Calculated properties

We ran r²SCAN on indium phosphide (InP) [F-43m] (shear plane (001), shear direction [100], remaining stresses zero) (remark: past the peak, where the crystal may have given way) and found that its length of the most stretched In–P bond at 30.6% shear strain is 2.633 angstrom.